DFT-r2SCAN predicts that Zn$_2$PtIr [P4/mmm, #123] has an ε$_2$^inter(0.5 eV) of 26, an ε$_2$^inter(0.75 eV) of 24, an ε$_2$^inter(1 eV) of 22, an ε$_2$^inter(1.25 eV) of 24, an ε$_2$^inter(1.5 eV) of 20 and an ε$_2$^inter(2 eV) of 20.

DFT-r2SCAN predicts that In$_7$ZnAg$_4$ [P$\bar{3}$m1, #164] has an ε$_2$^inter(0.5 eV) of 136, an ε$_2$^inter(0.75 eV) of 69, an ε$_2$^inter(1 eV) of 49, an ε$_2$^inter(1.25 eV) of 38, an ε$_2$^inter(1.5 eV) of 27 and an ε$_2$^inter(2 eV) of 20.